Computed values

HSE06+D3(BJ) run on S5 Sn3 Te3 Zr1 (space group P3m1), Br substituting for S (site 1 of 5), on 1 of 15 sublattice sites finished: DOS within ~0.4 eV of EF = 0.152 states/eV per atom
WC run on MgIrP (space group P21/c), Pt substituting for Ir, 12.5% Pt finished: DOS within ~0.4 eV of EF = 0.232 states/eV per atom
vdW-DF-C09 run on kotulskite (palladium monotelluride) (space group P63/mmc) finished: DOS within ~0.4 eV of EF = 0.504 states/eV per atom
GGA-PBEsol run on Au1 Mg4 Pt1 Rh2 (space group R-3m), neutral Rh vacancy, 32-atom host supercell finished: DOS within ~0.4 eV of EF = 0.314 states/eV per atom